At the GGA-PBEsol level, orthorhombic AgFe2SbTe4 [Aem2, #39] (+2.4% biaxial strain in the (001) plane) shows a density of states within about 0.4 eV of the Fermi level of 0.800 states/eV per atom, a spin polarisation near the Fermi level of 4.44 %, a largest spin moment on one atom of 2.704 μB, an energy relative to the unstrained cell of 3.938 meV/atom and a mean in-plane stress, positive in tension of 0.873 GPa.